Simulation summary

rev-vdW-DF2 gives the point defect Br(Te) in 2H-MoTe2 in P63/mmc, hexagonal (1 out of 16) a substitution energy of 0.15 eV.
GGA-PBEsol gives the point defect Te(Sb) (next to 3 Al and 1 Ga) in Ga2AlAsSb2 in P3m1, trigonal (1 out of 8) (remark: doubtful) a substitution energy of 0.04 eV.
GGA-PBEsol gives the point defect La(Ca) in novgorodovaite (CaCH2O3Cl) (1 out of 4) a substitution energy of -0.06 eV.
LDA predicts that the point defect Ga(Si) in Si-III (1 out of 32) (remark: doubtful: it includes the strain energy of another functional's geometry) has a substitution energy of 0.28 eV.
LAK gives the point defect Ga(Si) (4-fold site) in spinel Si3N4 (1 out of 12) (remark: doubtful: it includes the strain energy of another functional's geometry) a substitution energy of 3.21 eV.
r²SCAN gives the point defect Ga(Si) in ordered Ge0.75Si0.25 in P-6m2, hexagonal (1 out of 8) a substitution energy of 0.12 eV.
SevenNet-0 (machine-learned potential) predicts that the point defect F(O) (site 1 of 2) in HfZrSi2O8 in I-4, tetragonal (1 out of 16) has a substitution energy of 0.74 eV.
GGA-PBEsol gives the point defect Ir(Co) in ZrCo2 in Fd-3m, cubic (1 out of 16) a substitution energy of -0.79 eV.
MACE-MPA-0 (machine-learned potential) predicts that the point defect W(Nb) (3-fold site) in Ta2NbN3 in P3, trigonal (1 out of 6) has a substitution energy of 0.96 eV.
SevenNet-0 (machine-learned potential) predicts that the point defect F(O) in rutile TiO2 in P42/mnm, tetragonal (1 out of 16) has a substitution energy of -0.76 eV.
GGA-PBEsol predicts that the point defect Ru(Al) in B2 CoAl in Pm-3m, cubic (1 out of 16) has a substitution energy of 2.67 eV.
GGA-PBEsol predicts that the point defect Ga(Zn) (site 1 of 2) in ordered Mg0.25Zn0.75O in I-42m, tetragonal (1 out of 12) has a substitution energy of -0.18 eV.
PET-OMat-S (machine-learned potential) predicts that the point defect Si(Al) in ScGa2AlN4 in P-42m, tetragonal (1 out of 4) has a substitution energy of 0.42 eV.
vdW-DF gives the point defect Sn(Sc) in YScInN3 in P3m1, trigonal (1 out of 4) (remark: doubtful: it includes the strain energy of another functional's geometry) a substitution energy of 5.88 eV.
GGA-PBE predicts that the point defect P(S) in Zn6SSe5 in P3m1, trigonal (1 out of 4) (remark: doubtful: it includes the strain energy of another functional's geometry) has a substitution energy of 2.08 eV.
r²SCAN predicts that the point defect Cd(Al) in InGa2AlO6 in R3, rhombohedral (1 out of 4) has a substitution energy of 7.62 eV.